Relaxed structures from a DFT study of these cases:
- a Ga dangling bond (backed by three N) with added SH near the interface of SiO2 on the polar faces of Al0.25Ga0.75N
- a Ga dangling bond (backed by three N) near the interface of SiO2 on the polar faces of Al0.25Ga0.75N

They can include metastable forms and reference structures, such as a clean host or a free molecule. Learned potentials proposed many of the starting structures, and made any amorphous part.

A periodic cell (Al20Ga59H6N75O73SSi33, charge +2), relaxed in HSE06:
267
Lattice="11.4786 0 0 -0.4415 11.4701 0 0.8757 -0.6175 24.9292" pbc="T T T"
N 8.522 7.173 0.502
N 2.33 8.826 0.467
N 4.657 11.058 0.593
N 9.438 4.152 0.704
N 3.329 5.71 0.738
N 0.194 6.434 0.731
N 5.452 7.933 0.697
N 6.272 4.889 0.763
N 1.914 0.406 0.902
N 7.259 1.901 0.883
N 1.071 3.387 0.876
N 10.785 9.552 0.863
N 7.816 10.32 0.864
N 10.407 1.128 0.951
N 4.169 2.691 0.973
Ga 10.325 7.702 1.235
Ga 4.126 9.298 1.213
Ga 6.823 0.079 1.346
Ga 3.784 0.841 1.307
Ga 8.062 5.402 1.25
Ga 1.956 7.025 1.273
Ga 7.25 8.51 1.305
Al 1.084 10.054 1.283
Ga 9.047 2.387 1.411
Ga 2.826 3.969 1.437
Ga 11.189 4.689 1.351
Al 5.055 6.173 1.378
Al 9.521 10.849 1.44
Al 0.626 1.65 1.472
Ga 5.946 3.167 1.507
N 8.079 5.445 3.25
N 10.315 7.711 3.225
N 4.149 9.222 3.227
N 1.143 9.971 3.21
N 6.817 0.081 3.305
N 3.774 0.848 3.294
N 0.669 1.642 3.343
N 11.213 4.683 3.308
N 5.05 6.215 3.288
N 2.014 7.005 3.272
N 7.203 8.479 3.261
N 9.487 10.787 3.32
N 9.016 2.401 3.364
N 5.954 3.199 3.426
N 2.852 3.991 3.385
Ga 1.998 0.316 3.852
Ga 10.363 1.115 3.917
Ga 4.17 2.643 3.938
Ga 1.074 3.433 3.945
Ga 9.43 4.207 3.919
Al 6.366 4.972 3.91
Al 3.309 5.748 3.902
Ga 0.207 6.477 3.865
Ga 8.552 7.218 3.887
Al 5.469 7.987 3.855
Al 2.431 8.752 3.875
Ga 10.823 9.492 3.851
Ga 7.701 10.268 3.903
Ga 4.621 11.012 3.907
Ga 7.252 1.86 3.957
N 1.995 0.325 5.809
N 6.381 4.967 5.816
N 3.289 5.753 5.824
N 5.473 8.024 5.777
N 2.459 8.727 5.816
N 10.822 9.501 5.811
N 10.368 1.103 5.868
N 7.243 1.824 5.902
N 4.172 2.635 5.9
N 1.051 3.438 5.909
N 9.489 4.211 5.883
N 0.235 6.442 5.863
N 8.567 7.241 5.853
N 7.673 10.303 5.873
N 4.655 10.999 5.884
Ga 0.673 1.59 6.416
Ga 9.025 2.39 6.429
Ga 2.857 3.954 6.407
Al 11.224 4.695 6.429
Al 1.974 6.978 6.403
Ga 10.347 7.734 6.437
Al 4.202 9.249 6.434
Ga 1.107 10.02 6.421
Ga 9.476 10.767 6.43
Al 6.819 0.074 6.479
Ga 3.753 0.814 6.455
Ga 5.967 3.178 6.459
Ga 8.129 5.463 6.506
Ga 5.079 6.251 6.469
Ga 7.228 8.51 6.488
N 1.977 6.948 8.333
N 6.822 0.091 8.393
N 3.728 0.854 8.422
N 0.724 1.563 8.398
N 9.024 2.38 8.356
N 5.943 3.216 8.424
N 2.893 3.911 8.405
N 11.236 4.645 8.366
N 10.327 7.745 8.397
N 4.247 9.223 8.357
N 1.124 10.083 8.388
N 9.5 10.759 8.38
N 8.092 5.44 8.481
N 5.132 6.247 8.482
N 7.197 8.489 8.471
Ga 1.107 3.364 8.796
Ga 10.366 1.107 8.908
Al 4.217 2.624 8.863
Ga 0.164 6.46 8.917
Ga 2.448 8.771 8.87
Al 2.017 0.337 9.039
Ga 7.268 1.886 9.017
Ga 9.44 4.139 9.002
Ga 3.357 5.711 8.952
Ga 10.847 9.515 9.02
Ga 7.726 10.282 9.024
Ga 4.625 11.027 9.029
Al 6.371 4.939 9.112
Ga 8.559 7.245 9.096
Al 5.492 8.009 9.14
N 4.204 2.658 10.708
N 10.371 1.153 10.788
N 2.435 8.662 10.795
N 9.463 4.083 10.94
N 0.208 6.452 10.874
N 2.029 0.333 10.989
N 7.319 1.886 10.981
N 3.275 5.718 10.997
N 8.572 7.246 11.05
N 10.91 9.523 11.004
N 7.803 10.305 10.972
N 4.583 11.01 11.035
N 6.346 4.916 11.092
Al 1.937 6.951 11.086
N 5.406 8.073 11.142
N 1 3.257 11.229
Ga 2.954 3.898 11.306
Ga 9.601 10.854 11.436
Ga 3.826 0.97 11.52
Ga 11.178 4.697 11.456
Ga 6.862 0.088 11.579
Al 0.554 1.34 11.641
Al 9.085 2.313 11.554
Ga 5.913 3.052 11.578
Ga 8.175 5.415 11.607
Al 3.991 9.31 11.622
Ga 1.232 9.983 11.587
Ga 10.361 7.759 11.712
Ga 7.278 8.569 11.738
Ga 5.061 6.241 11.82
O 11.36 0.291 12.995
O 5.064 2.038 13.026
S 1.787 2.974 12.958
O 2.54 9.654 13.062
O 9.376 1.962 13.23
H 10.581 7.807 13.235
O 8.709 5.244 13.329
O 11.35 5.198 13.33
O 6.905 -0.075 13.35
O 7.412 8.905 13.524
O 4.943 6.03 13.634
H 0.599 4.713 13.762
Si 10.192 0.837 14.053
Si 7.335 10.364 14.219
Si 9.947 5.245 14.296
O 8.859 10.985 14.355
Si 5.156 2.34 14.641
O 3.392 7.806 14.665
Si 2.872 9.323 14.673
O 6.324 3.478 14.782
O 4.073 10.354 14.852
O 3.645 2.833 15.033
Si 4.15 6.412 14.991
O 10.164 3.94 15.174
O 2.937 5.327 15.228
O 10.045 6.552 15.225
O 10.891 1.456 15.372
O 5.53 1.128 15.618
O 6.57 10.356 15.653
O 1.144 3.411 15.788
O 1.737 9.479 15.795
Si 2.702 3.856 15.873
O 7.752 5.568 15.873
Si 5.111 11.003 15.901
Si 11.089 2.93 16.021
Si 7.082 4.075 16.095
Si 8.877 6.689 16.341
O 5.03 6.546 16.373
O 8.546 8.27 16.517
O 10.837 9.638 16.647
O 8.118 2.999 16.699
O 5.926 4.267 17.203
Si 0.874 9.381 17.181
Si 9.389 9.405 17.34
O 3.099 3.831 17.4
O 4.552 10.641 17.356
O 10.568 2.981 17.55
O 8.541 10.762 17.578
Si 5.565 5.757 17.727
O 9.431 6.187 17.765
O 1.009 7.931 17.927
Si 9.01 2.931 18.065
O 1.342 10.539 18.234
O 6.909 6.284 18.505
Si 3.115 4.62 18.802
O 4.387 5.63 18.811
O 9.769 8.909 18.834
Si 5.236 -0.436 18.909
Si 8.37 0.014 18.916
O 8.774 1.569 18.86
O 1.793 5.538 18.929
O 6.795 -0.123 19.03
O 8.551 4.148 19.038
Si 8.407 5.763 18.953
O 4.436 0.945 19.183
Si 1.341 7.056 19.276
Si 1.59 -0.397 19.775
O 4.354 9.757 19.811
O 3.273 3.426 19.855
O 2.04 1.137 20.024
O 2.585 7.77 20.009
Si 3.502 1.855 20.153
Si 9.852 9.837 20.17
O 8.539 10.76 20.23
O 11.081 10.876 20.158
O 8.887 6.453 20.316
O 11.544 6.884 20.273
Si 3.195 9.084 20.723
O 2.013 10.185 20.808
Si 10.161 7.122 21.067
O 9.975 8.714 21.303
O 4.271 1.905 21.568
O 5.818 -0.216 22.081
O 3.618 8.659 22.235
Si 5.244 1.175 22.613
O 10.108 6.47 22.575
O 5.397 4.232 23.226
O 6.15 8.643 23.168
O 11.504 4.284 23.3
O 1.574 7.303 23.281
O 10.238 1.914 23.407
O 6.431 1.961 23.392
O 8.812 4.104 23.413
O 2.791 4.695 23.369
O 7.416 6.257 23.412
O 1.587 0.87 23.541
Ga 6.05 10.387 23.505
O 8.236 -0.564 23.594
O 4.688 6.629 23.57
O 8.739 8.328 23.601
Si 2.722 8.365 23.572
Ga 7.046 3.727 23.731
Ga 1.228 5.56 23.697
Si 8.971 6.742 23.694
O 2.033 9.849 23.726
O 10.368 10.34 23.653
O 4.169 0.619 23.773
Si 10.242 3.459 23.812
Si 6.17 7.243 23.846
Ga 11.316 0.585 23.891
Si 4.239 5.085 23.859
Si 8.894 9.853 24.023
Si 2.749 -0.069 24.072
H 8.101 1.257 24.788
H 1.976 2.749 24.782
H 11.607 9.034 24.773
H 5.15 2.115 24.889

A periodic cell (Al20Ga59H6N75O73SSi33, charge +1, net moment 1 μB), relaxed in HSE06:
267
Lattice="11.4786 0 0 -0.4415 11.4701 0 0.8757 -0.6175 24.9292" pbc="T T T"
N 8.503 7.167 0.498
N 2.313 8.819 0.459
N 4.638 11.046 0.588
N 9.416 4.143 0.689
N 3.312 5.701 0.722
N 0.176 6.427 0.714
N 5.434 7.922 0.689
N 6.253 4.879 0.752
N 1.891 0.395 0.892
N 10.385 1.12 0.94
N 7.236 1.89 0.875
N 1.05 3.377 0.859
N 10.764 9.542 0.854
N 7.794 10.31 0.854
N 4.148 2.679 0.961
Ga 8.042 5.393 1.249
Ga 10.306 7.692 1.234
Ga 4.108 9.286 1.216
Ga 6.802 0.069 1.348
Ga 3.763 0.83 1.306
Ga 11.168 4.68 1.339
Ga 1.937 7.013 1.267
Ga 7.229 8.501 1.308
Al 1.063 10.043 1.282
Ga 9.023 2.378 1.405
Ga 2.805 3.958 1.425
Al 5.035 6.161 1.375
Al 9.499 10.838 1.434
Al 0.605 1.639 1.464
Ga 5.923 3.156 1.504
N 8.051 5.432 3.241
N 10.29 7.697 3.216
N 4.126 9.207 3.222
N 1.12 9.955 3.201
N 6.792 0.068 3.3
N 3.751 0.834 3.283
N 0.644 1.626 3.328
N 11.186 4.671 3.288
N 5.026 6.201 3.28
N 1.991 6.989 3.258
N 7.177 8.466 3.258
N 9.46 10.773 3.308
N 8.988 2.388 3.351
N 5.928 3.188 3.417
N 2.829 3.978 3.364
Ga 10.797 9.479 3.848
Ga 1.974 0.303 3.85
Ga 10.337 1.102 3.911
Ga 4.143 2.631 3.937
Ga 1.05 3.421 3.933
Ga 9.406 4.193 3.913
Al 6.339 4.957 3.915
Al 3.284 5.73 3.902
Ga 0.184 6.462 3.864
Ga 8.527 7.203 3.887
Al 5.444 7.97 3.861
Al 2.407 8.734 3.874
Ga 7.676 10.255 3.907
Ga 4.595 10.999 3.911
Ga 7.225 1.849 3.959
N 1.969 0.306 5.796
N 10.335 1.087 5.849
N 6.348 4.95 5.816
N 3.261 5.73 5.814
N 0.21 6.425 5.848
N 8.538 7.224 5.846
N 5.444 8.002 5.779
N 2.434 8.704 5.808
N 10.791 9.484 5.799
N 7.209 1.808 5.897
N 4.141 2.618 5.886
N 1.021 3.423 5.872
N 9.458 4.195 5.865
N 7.643 10.286 5.87
N 4.625 10.981 5.881
Ga 0.644 1.585 6.41
Ga 8.996 2.374 6.426
Ga 2.814 3.929 6.427
Al 11.199 4.671 6.426
Al 1.951 6.951 6.408
Ga 10.32 7.714 6.433
Al 4.173 9.23 6.439
Ga 1.079 9.999 6.411
Ga 9.448 10.755 6.43
Al 6.789 0.058 6.484
Ga 3.723 0.804 6.459
Ga 5.927 3.16 6.472
Ga 8.1 5.444 6.506
Ga 5.041 6.228 6.486
Ga 7.2 8.493 6.495
N 0.688 1.535 8.348
N 8.99 2.361 8.346
N 11.195 4.629 8.326
N 1.956 6.913 8.333
N 6.789 0.072 8.393
N 3.695 0.839 8.422
N 5.905 3.197 8.433
N 2.851 3.879 8.384
N 10.296 7.724 8.384
N 4.217 9.205 8.358
N 1.094 10.045 8.367
N 9.468 10.743 8.373
N 8.058 5.421 8.472
N 5.091 6.223 8.498
N 7.166 8.471 8.473
Ga 10.348 1.098 8.901
Al 4.168 2.619 8.895
Ga 1.054 3.331 8.916
Ga 0.132 6.427 8.903
Ga 2.417 8.736 8.868
Al 1.965 0.312 9
Ga 7.238 1.869 9.022
Ga 9.418 4.123 8.991
Ga 3.32 5.648 8.99
Ga 10.812 9.492 9.011
Ga 7.699 10.269 9.034
Ga 4.589 11.012 9.036
Al 6.344 4.921 9.125
Ga 8.53 7.223 9.095
Al 5.458 7.988 9.15
N 4.157 2.656 10.741
N 10.358 1.159 10.779
N 2.406 8.627 10.792
N 1.964 0.286 10.932
N 0.975 3.276 10.893
N 9.438 4.066 10.931
N 0.176 6.431 10.857
N 7.294 1.871 10.977
N 3.235 5.654 11.046
N 8.547 7.228 11.046
N 10.874 9.493 10.987
N 7.786 10.302 10.976
N 4.538 11.002 11.044
N 6.339 4.906 11.1
Al 1.911 6.909 11.09
N 5.38 8.058 11.148
Ga 2.796 3.811 11.41
Ga 11.195 4.638 11.386
Ga 9.605 10.862 11.441
Ga 3.727 0.951 11.47
Al 9.062 2.298 11.547
Ga 1.196 9.954 11.541
Ga 6.827 0.082 11.584
Al 0.56 1.401 11.63
Ga 5.879 3.045 11.583
Ga 8.175 5.396 11.622
Al 3.956 9.291 11.63
Ga 10.342 7.727 11.694
Ga 7.263 8.559 11.733
Ga 5.026 6.208 11.816
O 11.29 0.236 12.954
O 5.183 2.109 13.08
O 2.577 9.598 13.061
O 9.358 1.955 13.233
S 1.98 2.6 13.165
H 10.599 7.76 13.215
O 11.46 5.065 13.291
O 8.817 5.267 13.323
O 6.89 -0.134 13.352
O 7.472 8.883 13.52
O 4.983 6.056 13.646
H 0.65 4.476 13.689
Si 10.181 0.828 14.048
Si 7.342 10.331 14.224
Si 10.067 5.22 14.271
O 8.833 11.007 14.43
Si 5.288 2.379 14.676
Si 2.913 9.346 14.682
O 6.444 3.525 14.822
O 3.51 7.86 14.76
O 4.029 10.469 14.873
Si 4.215 6.425 15.015
O 3.803 2.865 15.154
O 10.251 3.933 15.189
O 2.989 5.348 15.239
O 10.173 6.522 15.22
O 10.951 1.449 15.336
O 5.683 1.151 15.638
O 6.55 10.278 15.646
O 1.233 3.392 15.843
O 1.755 9.472 15.79
Si 2.784 3.877 15.899
O 7.857 5.579 15.901
Si 5.141 11.029 15.899
Si 11.173 2.906 16.018
Si 7.189 4.093 16.136
Si 9.001 6.685 16.331
O 5.108 6.517 16.397
O 8.643 8.263 16.492
O 8.217 2.999 16.721
O 10.878 9.69 16.673
Si 0.915 9.404 17.184
O 6.043 4.266 17.262
Si 9.428 9.417 17.34
O 3.172 3.895 17.43
O 4.59 10.68 17.366
O 10.662 2.939 17.555
O 8.548 10.754 17.586
Si 5.652 5.756 17.758
O 9.536 6.208 17.775
O 1.033 7.959 17.947
Si 9.109 2.924 18.08
O 1.401 10.56 18.235
O 7.001 6.296 18.522
Si 3.186 4.666 18.832
O 9.797 8.914 18.836
Si 5.272 -0.395 18.915
Si 8.407 0.024 18.928
O 8.849 1.569 18.884
O 4.479 5.65 18.855
Si 8.502 5.773 18.95
O 8.668 4.159 19.042
O 1.866 5.585 18.957
O 6.83 -0.075 19.051
O 4.466 0.983 19.191
Si 1.387 7.093 19.294
Si 1.626 -0.366 19.767
O 4.393 9.8 19.823
O 3.312 3.463 19.882
O 2.057 1.176 20.001
O 2.625 7.826 20.015
O 11.116 10.887 20.14
Si 3.521 1.887 20.154
Si 9.89 9.842 20.169
O 8.572 10.758 20.239
O 8.956 6.46 20.323
O 11.603 6.901 20.304
Si 3.232 9.135 20.737
O 2.055 10.242 20.818
Si 10.213 7.135 21.088
O 10.028 8.728 21.31
O 4.265 1.907 21.583
O 5.813 -0.221 22.083
O 3.631 8.692 22.251
Si 5.233 1.165 22.62
O 10.131 6.481 22.595
O 5.389 4.231 23.21
O 6.152 8.634 23.161
O 11.492 4.273 23.289
O 1.585 7.29 23.253
O 10.225 1.909 23.388
O 6.415 1.954 23.399
O 8.797 4.095 23.391
O 2.781 4.688 23.351
O 7.413 6.254 23.403
O 1.57 0.86 23.527
Ga 6.032 10.375 23.512
O 8.217 -0.569 23.585
O 4.679 6.624 23.555
O 8.733 8.326 23.581
Si 2.715 8.364 23.57
O 10.349 10.338 23.645
Ga 7.033 3.723 23.729
Ga 1.216 5.552 23.687
Si 8.966 6.744 23.693
O 2 9.837 23.718
O 4.152 0.598 23.767
Si 10.226 3.453 23.8
Si 4.227 5.079 23.846
Si 6.162 7.235 23.84
Ga 11.299 0.581 23.887
Si 8.875 9.85 24.017
Si 2.727 -0.083 24.065
H 8.074 1.243 24.781
H 1.954 2.736 24.765
H 11.588 9.024 24.764
H 5.135 2.102 24.879

A periodic cell (Al20Ga59H6N75O73SSi33), relaxed in HSE06:
267
Lattice="11.4786 0 0 -0.4415 11.4701 0 0.8757 -0.6175 24.9292" pbc="T T T"
N 2.263 8.82 0.444
N 8.451 7.163 0.497
N 4.577 11.032 0.578
N 9.356 4.139 0.668
N 6.198 4.872 0.734
N 3.256 5.697 0.695
N 0.119 6.427 0.679
N 5.383 7.906 0.672
N 0.987 3.371 0.835
N 10.707 9.534 0.835
N 7.73 10.295 0.839
N 1.825 0.386 0.87
N 10.323 1.119 0.926
N 7.172 1.881 0.859
N 4.081 2.673 0.95
Ga 7.983 5.386 1.238
Ga 1.879 7.007 1.244
Ga 10.249 7.685 1.221
Ga 4.052 9.269 1.205
Ga 6.742 0.061 1.335
Ga 3.694 0.821 1.292
Ga 11.108 4.678 1.312
Ga 7.169 8.489 1.3
Al 1.002 10.036 1.267
Al 0.543 1.634 1.449
Ga 8.958 2.375 1.386
Ga 2.738 3.956 1.404
Al 4.974 6.15 1.359
Al 9.437 10.832 1.409
Ga 5.858 3.148 1.486
N 7.973 5.418 3.222
N 1.916 6.977 3.231
N 10.216 7.684 3.194
N 7.095 8.451 3.242
N 4.048 9.19 3.202
N 1.044 9.945 3.184
N 6.71 0.058 3.28
N 3.668 0.822 3.267
N 0.569 1.616 3.309
N 8.908 2.38 3.326
N 2.749 3.97 3.338
N 11.11 4.662 3.259
N 4.947 6.187 3.26
N 9.381 10.762 3.283
N 5.848 3.178 3.396
Ga 1.89 0.292 3.846
Ga 0.109 6.448 3.849
Ga 10.717 9.467 3.828
Ga 10.256 1.094 3.886
Ga 7.144 1.841 3.942
Ga 4.06 2.625 3.919
Ga 0.973 3.413 3.918
Ga 9.331 4.182 3.895
Al 6.258 4.946 3.903
Al 3.204 5.715 3.89
Ga 8.449 7.189 3.867
Al 5.36 7.952 3.852
Al 2.326 8.719 3.858
Ga 7.592 10.242 3.884
Ga 4.511 10.983 3.891
N 1.862 0.29 5.793
N 10.234 1.076 5.818
N 0.929 3.411 5.849
N 9.369 4.181 5.838
N 6.252 4.938 5.798
N 3.166 5.708 5.795
N 0.121 6.409 5.823
N 8.444 7.204 5.814
N 5.337 7.978 5.764
N 2.335 8.684 5.784
N 10.691 9.467 5.774
N 7.535 10.266 5.836
N 7.113 1.797 5.874
N 4.043 2.611 5.859
N 4.521 10.958 5.851
Ga 3.631 0.797 6.432
Ga 0.532 1.584 6.401
Ga 8.901 2.365 6.411
Ga 2.715 3.914 6.439
Al 11.108 4.656 6.42
Al 1.862 6.928 6.402
Ga 10.224 7.69 6.408
Al 4.067 9.209 6.431
Ga 0.98 9.969 6.398
Ga 9.341 10.742 6.384
Al 6.68 0.044 6.452
Ga 5.827 3.15 6.461
Ga 8.006 5.424 6.489
Ga 4.934 6.201 6.494
Ga 7.098 8.464 6.465
N 6.652 0.059 8.346
N 0.542 1.533 8.336
N 8.886 2.354 8.326
N 11.098 4.619 8.303
N 1.864 6.885 8.313
N 10.181 7.696 8.348
N 4.088 9.178 8.348
N 9.319 10.724 8.314
N 3.585 0.832 8.376
N 5.798 3.188 8.409
N 2.739 3.855 8.388
N 7.957 5.397 8.439
N 7.045 8.428 8.427
N 0.967 10 8.361
N 4.967 6.186 8.499
Al 1.848 0.305 8.899
Ga 10.2 1.056 8.886
Al 4.066 2.605 8.91
Ga 11.519 6.414 8.902
Ga 2.304 8.681 8.895
Ga 7.127 1.856 8.985
Ga 0.938 3.334 8.965
Ga 9.331 4.121 8.994
Ga 10.635 9.471 8.953
Ga 7.543 10.237 8.959
Ga 4.454 10.993 9.021
Al 6.253 4.907 9.126
Ga 3.194 5.611 9.054
Ga 8.422 7.187 9.075
Al 5.338 7.954 9.132
N 4.087 2.613 10.744
N 1.801 0.274 10.782
N 10.17 1.068 10.784
N 11.538 6.435 10.814
N 7.191 1.852 10.919
N 0.89 3.232 10.922
N 9.361 4.059 10.915
N 2.246 8.61 10.86
N 10.631 9.501 10.938
N 7.558 10.25 10.877
N 8.44 7.199 11.016
N 4.386 10.968 11.007
N 6.28 4.91 11.086
N 3.101 5.588 11.123
N 5.258 8.009 11.099
Ga 0.954 9.963 11.226
Al 1.768 6.861 11.252
Al 0.425 1.435 11.406
Ga 9.3 10.794 11.446
Ga 6.654 0.078 11.498
Ga 3.548 0.885 11.474
Al 8.937 2.315 11.513
Ga 2.674 3.671 11.531
Ga 11.125 4.628 11.49
Ga 5.811 3.062 11.559
Ga 8.131 5.378 11.693
Ga 10.223 7.686 11.684
Ga 7.122 8.5 11.656
Al 3.873 9.243 11.69
Ga 4.929 6.168 11.814
O 11.564 0.751 12.999
O 9.297 2.126 13.205
O 5.428 2.379 13.2
O 11.553 5.152 13.19
H 10.528 7.857 13.183
O 2.989 9.348 13.231
O 6.836 -0.13 13.26
S 2.778 2.011 13.325
H 1.508 1.542 13.445
O 8.905 5.367 13.35
O 7.467 8.89 13.413
O 5.009 6.146 13.642
O 8.984 11.034 13.74
Si 10.242 1.039 13.905
Si 7.422 10.378 14.013
Si 10.282 5.296 14.18
Si 5.57 2.546 14.783
Si 3.222 9.32 14.846
O 6.764 3.635 14.928
Si 4.382 6.397 15.106
O 4.254 10.521 15.074
O 10.411 4.036 15.187
O 10.347 6.585 15.2
O 3.827 7.896 15.228
O 10.822 1.495 15.349
O 3.091 5.388 15.273
O 4.183 3.062 15.441
O 6.907 10.451 15.547
O 1.423 3.239 15.638
O 5.973 1.244 15.651
O 1.929 9.507 15.822
Si 5.909 -0.338 15.929
Si 11.319 2.953 15.937
Si 2.897 3.906 15.909
O 8.096 5.603 16.064
Si 7.487 4.1 16.269
O 5.395 6.302 16.394
Si 9.251 6.723 16.37
O 8.841 8.298 16.551
O 11.032 9.767 16.749
O 8.511 2.977 16.801
Si 1.085 9.442 17.205
O 6.358 4.168 17.44
Si 9.588 9.451 17.424
O 10.968 3.003 17.531
O 3.005 3.987 17.489
O 5.101 10.763 17.45
O 8.67 10.766 17.702
Si 5.895 5.67 17.816
O 9.788 6.3 17.84
O 1.162 8.004 17.997
Si 9.444 2.956 18.125
O 1.599 10.59 18.255
O 7.208 6.272 18.606
O 4.644 5.645 18.829
Si 3.304 4.73 18.86
O 9.97 8.95 18.919
Si 5.555 -0.303 19.005
O 9.226 1.606 18.962
Si 8.741 5.805 18.98
Si 8.641 0.11 19.05
O 8.996 4.2 19.075
O 2.048 5.69 19.142
O 4.625 1.011 19.212
O 7.068 0.144 19.302
Si 1.536 7.195 19.373
Si 1.817 -0.286 19.757
O 2.17 1.284 19.903
O 3.524 3.52 19.885
O 4.636 9.856 19.861
O 2.755 8.002 20.043
Si 3.65 1.938 20.124
Si 10.092 9.874 20.247
O 11.34 10.886 20.2
O 8.801 10.819 20.35
O 9.131 6.499 20.374
O 11.766 6.98 20.403
Si 3.425 9.269 20.773
O 2.325 10.452 20.843
Si 10.36 7.179 21.161
O 10.192 8.769 21.401
O 4.285 1.921 21.602
O 5.785 -0.229 22.107
O 3.692 8.773 22.31
Si 5.213 1.157 22.644
O 10.203 6.505 22.666
O 6.17 8.618 23.15
O 5.353 4.221 23.195
O 1.612 7.279 23.201
O 11.471 4.241 23.281
O 2.743 4.684 23.323
O 6.391 1.943 23.432
O 10.166 1.904 23.369
O 8.762 4.1 23.362
O 7.406 6.249 23.388
O 1.518 0.861 23.506
O 4.66 6.614 23.526
Ga 5.987 10.347 23.525
O 8.169 -0.573 23.579
O 8.721 8.324 23.55
Si 2.7 8.382 23.553
Ga 7 3.723 23.718
Ga 1.177 5.554 23.653
Si 8.958 6.746 23.688
O 1.932 9.831 23.691
O 10.302 10.343 23.662
O 4.102 0.589 23.763
Si 10.183 3.448 23.78
Si 4.188 5.074 23.82
Si 6.143 7.217 23.823
Ga 11.248 0.588 23.876
Si 2.671 -0.089 24.041
Si 8.826 9.844 24.004
H 1.89 2.727 24.741
H 11.533 9.018 24.746
H 8.002 1.235 24.765
H 5.07 2.1 24.87
